First-principles data

Crystal  Space group  Method  Volume [Å³ per atom]
Sr7Sb3O2  I4/mmm  r2SCAN+rVV10  28.7
HfLi2MnO4  I-4m2  r2SCAN+U  10.4
BiNpPuO2  Cmcm  r²SCAN  21.0
Rb3Hg2NiCl9  P-3m1  r2SCAN+U+rVV10  26.6
Ba4CoO12Os2  R-3m  r2SCAN+U  13.7
Ac2F4Se  R-3m  r²SCAN  18.5
AgCsH6Ru  Cm  r²SCAN  13.1
Bi2IrY6  P-62m  r2SCAN+rVV10  27.9